DFT results

## Al4Co2Sc3 (space group P-6)
DFT-r2SCAN results
formation energy: -0.49 eV/atom

## Mn3Ba5As2F10 (space group P4mm)
r2SCAN+U results
formation energy: -3.19 eV/atom

## Ni10La3H17 (space group P-31m)
DFT-PBEsol results
formation energy: -0.40 eV/atom

## Sr2LuTaO6 (space group R-3)
DFT-r2SCAN results
formation energy: -3.47 eV/atom

## PtPd2Cu3Tl2O8 (space group C2/c)
r2SCAN+rVV10 results
formation energy: -0.75 eV/atom

## PtSiS (space group Pc)
r2SCANh results
formation energy: -0.86 eV/atom

## Th3Ni3Sb4 (space group I-43d)
DFT-r2SCAN results
formation energy: -1.00 eV/atom

## BiCaOCl3 (space group Cmmm)
r2SCAN+rVV10 results
formation energy: -1.92 eV/atom

## spinel CoCr2O4 (space group Fd-3m)
DFT-PBE results
formation energy: -1.65 eV/atom
measured: formation enthalpy = -1438 kJ/mol (298 K)

## Hf7O8N4 (space group P1)
r2SCAN+rVV10 results
formation energy: -3.14 eV/atom

## MnCrO4 (space group Cmcm)
DFT-PBE results
formation energy: -1.75 eV/atom

## MnNaAs (space group P4/nmm)
DFT-PBE results
formation energy: -0.41 eV/atom

## In2TiBr6 (space group Fm-3m)
DFT-PBE results
formation energy: -0.97 eV/atom

## RbNa2Au3Te3 (space group R-3c)
DFT-r2SCAN results
formation energy: -0.64 eV/atom

## NbNaB2O6 (space group C2/c)
DFT-r2SCAN results
formation energy: -2.58 eV/atom

## Fe3MoB2 (space group Fmm2)
DFT-r2SCAN results
formation energy: -0.15 eV/atom

## NiF4 (space group Cmce), no spin
r2SCAN+U results
formation energy: -1.35 eV/atom

## MgCrB2O6 (space group R-3)
DFT-PBE results
formation energy: -2.29 eV/atom

## MnCa2O4 (space group Cmce)
r2SCAN+U results
formation energy: -2.78 eV/atom

## Ni2Cs7Cl11 (space group C2/m)
r2SCAN+U results
formation energy: -1.86 eV/atom

## Mo5V7Ta2Hf4 (space group C2/m)
DFT-PBE results
formation energy: -0.13 eV/atom

## Sn2ScAgS6 (space group C2/m)
DFT-r2SCAN results
formation energy: -0.77 eV/atom

## Ni6Na5As6 (space group Cmm2)
DFT-r2SCAN results
formation energy: -0.39 eV/atom

## orthorhombic EuCl2
DFT-PBE results
formation energy: -2.41 eV/atom
measured: formation enthalpy = -824 kJ/mol (298 K)